cubic Ag3 Ge1 O4 (P-43n)
functional: DFT-r2SCAN
electronic density of states at the Fermi level N(EF): 0.34 per eV per atom

trigonal Ba1 Bi1 Mg2 Sb1 (P3m1)
functional: r²SCAN+rVV10
in-plane (ab) hole effective mass: 0.37 m0
c-axis hole effective mass: 0.70 m0

monoclinic NiAsO₄·H₂O (C2/c)
functional: r²SCAN+U
EFG tensor eigenvalue Vzz for Ni: -1.67 ×10²¹ V/m²
electric field gradient asymmetry η at the nickel nucleus: 0.59
modulus of the nickel nuclear quadrupole coupling e²Qq/h: 6.54 MHz
highest NQR transition frequency for Ni: 3.45 MHz
EFG tensor eigenvalue Vzz for H: 2.90 ×10²¹ V/m²
electric field gradient asymmetry η at the hydrogen nucleus: 0.08

orthorhombic Pt5 Ta1 (Cmmm)
functional: DFT-r2SCAN
shortest Ta–Pt bond length: 2.72 Å
closest Pt–Pt contact distance: 2.74 Å